Calculated properties

Zr₂Ag₅B₂ (space group P-3m1) (element: Ag) was studied in r2SCAN, harmonic, where its square root of the one-axis MSD of silver atoms at 298 K calculated with the r²SCAN functional equals 0.124 Å. Within r2SCAN+rVV10, harmonic, Ag₃VSe₄ (space group P-43m) (element: Ag) is found to have a square root of the one-axis MSD of silver atoms at 298 K calculated with the r²SCAN functional of 0.200 Å. Ti2Ag5B2 (space group P-3m1) (element: Ag) was studied in r2SCAN, harmonic, where its square root of the one-axis MSD of silver atoms at 298 K calculated with the r²SCAN functional equals 0.101 Å.